Computed values

PBEsol on HSE06 geometries gives Ca on Hf's site next to W on Hf's site in monoclinic HfO2 (P21/c) (charge -2, spin 1, about C1 symmetry, nucleus: Hf with 7 O at 2.04 to 2.24 Å, 3.4 Å from the atom with the most spin) a Voronoi spin population of the atom of 0.012 electrons.
PBEsol on HSE06 geometries predicts that B on C's site next to interstitial F in 4H-SiC (P63mc) (4H polytype, charge -1, spin 1/2, on the quasi-cubic site of C, about Cs symmetry, nucleus: F with 3 Si at 1.88 to 1.93 Å and 1 B at 2.14 Å, part of the defect, 2.14 Å from the atom with the most spin) (remark: this charge is never the stable one) has a Voronoi spin population of the atom of 0.101 electrons.